First-principles data

r²SCAN+rVV10 run on Zr4FeGa (P4/mcc, no. 124), (110) facet, t_film = 9.1 Å finished: density of states N(E) averaged over approximately EF ± 0.2 eV = 0.824 states/eV per atom
DFT (PBEsol) run on Sr3Al2As4 (C2/m, no. 12) finished: formation enthalpy = -0.91 eV per atom
WC run on IrCu2 (P-3m1, no. 164), (0001) facet, t_film = 12.6 Å finished: theoretical energy gap = 0.00 eV
DFT (PBEsol) run on Ni2Al5 (C2/c, no. 15), (001) facet, t_film = 16.5 Å finished: density of states N(E) averaged over approximately EF ± 0.2 eV = 0.386 states/eV per atom
r2SCAN meta-GGA run on BaCa3Pd (P6_3/mmc, no. 194), (10-10) facet, t_film = 7.0 Å finished: avg. NN distance rNN = 3.084 Å, film thickness measured between the outermost atomic centers = 4.898 Å, minimum atomic pair distance r_min = 2.809 Å
r2SCAN meta-GGA run on Ti5Al11 (P4mm, no. 99), neutral vacancy on the Al sublattice (site 5 of 7), calculated in a cell of 32 atoms finished: mean outward relaxation of the nearest neighbours around the defect = -0.005 Å, maximum host-atom displacement = 0.090 Å
DFT (PBEsol) run on PtPd4Ag2Au2 (Immm, no. 71) finished: average volume per atom = 15.5 Å^3/atom
r2SCAN meta-GGA run on Cu2GeS3 (Cmc2_1, no. 36) (remark: doubtful) finished: directionally averaged hole effective mass (harmonic mean) = 0.366 mₑ
DFT (PBEsol) run on Zr5Fe4Rh (P4/mmm) finished: net spin moment = 0.09 Bohr magnetons per atom
GW (G₀W₀@r²SCAN) run on MgHg3Zn2S6 (Cm, no. 8), neutral vacancy on the S sublattice (next to 3 Hg and 1 Zn), calculated in a cell of 36 atoms finished: theoretical max. energy gap near EF = 2.040 eV, theoretical HOMO-LUMO energy gap ΔEHL = 2.040 eV
DFT (PBEsol) run on CoPd2GeSb7 (P1, no. 1) finished: formation enthalpy = -0.15 eV per atom
HSE06 hybrid DFT run on BaSr5Sn2Te8 (Amm2, no. 38) finished: formation enthalpy = -1.52 eV per atom
HSE06 hybrid DFT run on MgCu2I4 (I-42m, no. 121) finished: Hill shear modulus = 9.14 GPa, Young's modulus (Voigt–Reuss–Hill average) = 23.84 GPa, elastic stiffness c11 = 28.91 GPa, elastic stiffness c12 = 18.08 GPa, elastic stiffness c13 = 16.05 GPa, elastic stiffness c33 = 25.54 GPa
r²SCAN+D3(BJ)-ATM run on Mg2RhSi (P6_3/mmc, no. 194), neutral vacancy on the Rh sublattice, calculated in a cell of 32 atoms finished: density of states N(E) averaged over approximately EF ± 0.4 eV = 0.210 states/eV per atom
r2SCAN meta-GGA run on Cu2CdSiS2Se2 (Fmm2, no. 42), (110) facet, t_film = 5.5 Å finished: avg. NN distance rNN = 2.243 Å, film thickness measured between the outermost atomic centers = 6.574 Å, minimum atomic pair distance r_min = 2.064 Å
BEEF-vdW run on InGaSb2 (R3m) finished: density of states N(E) averaged over approximately EF ± 0.4 eV = 0.070 states/eV per atom